Simulation summary

| Compound | System | Method | Remark | Reverse Ea relative to isolated adsorbed products [eV] |
|---|---|---|---|---|
| dissociation of adsorbed MoO2F into adsorbed MoO2 and F on C-precovered Mo(110) (7.1 C atoms per nm²) | 1.12 nm² cell | RPBE//rev-vdW-DF2 | the surface itself rearranges; the layer rearranges into a higher form than its reference, and a lower one may exist; the layer has a lower arrangement that the search missed; the barrier may be too high, as the path starts above the reactants' lowest state; the search may have missed a lower arrangement of the layer; may include a further rebuilding of the surface; DFT didn't follow the whole path | 1.93 |